First-principles data

| Compound | Space group | Case | Functional | Remark | Result | lab value |
|---|---|---|---|---|---|---|
| trigonal Li₃BrCl₂ | P3̄m1 | - | HSE06 hybrid DFT | - | calculated electronic band gap 6.38 eV | - |
| RbAu5 | P6/mmm | - | r2SCAN meta-GGA | - | ΔE_f -0.22 eV per atom | - |
| orthorhombic Ca₂LaAu | Pmn2₁ | - | r2SCAN meta-GGA | - | ΔE_f -0.45 eV per atom | - |
| B2 LaIn(2 1 1) | - | - | r2SCAN meta-GGA | - | electron work function 2.99 eV | - |
| monoclinic Li₂MnFe₂O₅ | C2 | - | r2SCAN meta-GGA | - | mean atomic volume 11.2 Å³/atom | - |
| tetragonal Rb₂CuF₅ | P4/mmm | - | r2SCAN meta-GGA | - | maximum atomic magnetic moment μ_max 1.15 μB; μ_0M 0.00 T; E(lowest non-FM order) − E(FM) -175 meV per magnetic atom | - |
| Al2HfS4 | P3m1 | - | HSE06 hybrid DFT | - | calculated electronic band gap 1.45 eV | - |
| monoclinic RbBiFe₂O₅ | P2/c | - | r2SCAN+U | - | mass per unit volume 5.86 g/cm3 | - |
| TlMo2F7 | Fm-3m | - | r2SCAN+U | - | ΔE_f -2.34 eV per atom | - |
| rhombohedral Co₃GaSnS₂ | R3̄m | - | DFT (PBE) | - | mean atomic volume 14.9 Å³/atom | - |
| hexagonal Tb₃TiBi₅ | P6₃/mcm | - | r2SCAN+rVV10 | 4f moments left out | net magnetization 0.00 Bohr magnetons per atom | - |
| RbFe2SbTe2 | Cmcm | - | DFT (PBE) | - | mean atomic volume 30.9 Å³/atom | - |
| cubic LiMnF₃ | Pm3̄m | - | r2SCAN meta-GGA | - | ΔE_f -2.66 eV per atom | - |
| Ca2PtAu | Fm-3m | - | r2SCAN meta-GGA | - | calculated electronic band gap 0.00 eV | - |
| monoclinic NaVMoO₆ | Cm | - | r2SCAN+rVV10 | - | compression modulus 65 GPa | - |
| orthorhombic Tl₂HgSiTe₄ | C222 | - | HSE06 hybrid DFT | - | calculated direct gap E_g^dir 0.99 eV | - |
| trigonal GeBr | P3̄m1 | - | HSE06 hybrid DFT | - | calculated direct gap E_g^dir 0.89 eV | - |
| BiMnRuO6 | P42nm | - | r2SCAN meta-GGA | - | ΔE_f -1.35 eV per atom | - |
| rhombohedral CsRb₂Ag₃Bi₂ | R3̄m | - | DFT (PBE) | - | ΔE_f -0.28 eV per atom | - |
| xenotime YPO₄ | I4₁/amd | - | r2SCAN meta-GGA | - | mass per unit volume 4.25 g/cm3; decomposition energy ΔE_d (compound minus competing phases) -193 meV/atom; atomisation energy per atom 6.43 eV per atom | density = 4.307 g/cm³ (xenotime (zircon type), 299 K, X-ray diffraction) |
| monoclinic CuBr₂ | P2₁/c | - | r2SCAN+rVV10 | - | ΔE_f -0.40 eV per atom | CuBr2 (C2/m): formation enthalpy = -141.9 kJ/mol (298 K) |
| triclinic Li₄Fe₂Zr₂O₉ | P1̄ | - | r2SCAN+U | - | net magnetization 0.00 Bohr magnetons per atom | - |
| cubic ThSe | Fm3̄m | no spin | r2SCAN meta-GGA | - | ΔE_f -1.72 eV per atom | - |
| BiCu₃O₂(SeO₃)₂Cl francisite | - | - | r2SCAN+rVV10 | the magnetic order is undecided | maximum atomic magnetic moment μ_max 0.68 μB; μ_0M 0.16 T; E(lowest non-FM order) − E(FM) 0.0 meV per magnetic atom | - |